Computed values

Crystal & Space group & System & Method & Remark & Result \\
\hline
tetragonal Ca$_{4}$SbSe$_{2}$Cl & No. 139 & - & SCAN+rVV10 & doubtful & hole mass (harmonic mean over directions) 0.462 m_e \\
trigonal GeSeTe & No. 156 & - & rev-vdW-DF2 & - & formation energy 0.0 eV/atom \\
C6F8O4 & P-1 & at 6 GPa & CHGNet 0.3.0+D3(BJ) (machine-learned potential) & - & lowest optical phonon at the zone centre (negative if imaginary) 76.10 cm⁻¹ \\
tetragonal CrMnRh$_{4}$Al$_{2}$ & No. 123 & - & DFT-PBEsol & - & elastic constant C44 134.5 GPa; Poisson's ratio (Hill average) 0.305; longitudinal speed of sound in a polycrystal 6.207 km/s; transverse speed of sound in a polycrystal 3.288 km/s; elastic Debye temperature 462.4 K \\
cubic Mo$_{3}$Fe & No. 223 & - & AM05 & - & net magnetic moment 0.5 μB/atom \\
rhombohedral HgIn$_{4}$As$_{4}$Se & No. 160 & - & DFT (r2SCAN) & - & volume 29 Å³/atom \\
C6F4I2 & P21/c & at 2 GPa & DFT (LDA) & - & calculated smallest direct gap 2.647 eV \\
tetragonal CrO & No. 131 & - & MS0 & not the ground state & volume 12 Å³/atom \\
hexagonal LuAg$_{2}$ & No. 191 & on the lattice of LuIn2 & WC & - & calculated band gap 0.0 eV \\
NbRuAl & Amm2 & - & PET-MAD-S 1.6 (machine-learned potential) & - & formation energy -0.4 eV/atom \\
ScHfSn & P4/nmm & - & hybrid DFT (HSE06) & doubtful: it includes the strain energy of another functional's geometry & formation energy -0.6 eV/atom \\
orthorhombic Cd$_{3}$Mg$_{2}$Se$_{5}$ & No. 44 & - & DFT-PBEsol & - & formation energy -0.8 eV/atom \\
monoclinic La$_{2}$NiGaO$_{6}$ & No. 12 & spins alternating (110) planes & DFT-PBEsol & - & largest spin moment on one atom 0.680 μB; energy relative to the ferromagnetic start 12.27 meV per Ni atom \\
cubic Cu$_{3}$SbS$_{4}$ & No. 215 & P-42m order & DFT-PBEsol & doubtful: a label or description may not fit the structure that was computed & density of states within about 0.4 eV of the Fermi level 0.354 states/eV per atom; energy relative to the P-43m order -0.011 meV/atom \\
orthorhombic TaPtSi & No. 62 & - & DFT (r2SCAN) & - & volume 15 Å³/atom \\
tetragonal MgIn$_{2}$Te$_{4}$ & No. 97 & at 4 GPa & DFT (LDA) & - & volume 28 Å³/atom \\